* Zn₃O₂H₂F₄ (#58): r²SCAN calculated band gap 3.83 eV
* Cu₃Se₂Cl (#9): HSE06 calculated band gap 0.00 eV
* InZr2(PO4)3 (R-3c): HSE06 calculated band gap 5.15 eV
* RhLaBaO₄ (#107): r²SCAN calculated band gap 0.00 eV
* Mn₆Mg₄BaO₁₅ (#229): HSE06 calculated band gap 0.00 eV
* InCuTlF₆ (#74): HSE06 calculated band gap 4.19 eV
* ThFr₃F₇ (#8): HSE06 calculated band gap 7.29 eV
* AgRhCa₂ (#225): r²SCAN calculated band gap 0.00 eV
* ScBaLiCl₆ (#163): HSE06 calculated band gap 5.74 eV
* Cs₄GeO₄ (#2): HSE06 calculated band gap 3.72 eV
* NaNpGeO5 (C2/c): HSE06 calculated band gap 3.33 eV
* InFeNaF₆ (#102): HSE06 calculated band gap 2.68 eV
* RbAgCu2I4 (I222): HSE06 calculated band gap 3.44 eV
* Np₃Se₅ (#62): HSE06 calculated band gap 1.09 eV
* Ba₈P₅Se (#82): r2SCAN+rVV10 calculated band gap 0.00 eV
* RuFe₂MgC (#123): r²SCAN calculated band gap 0.00 eV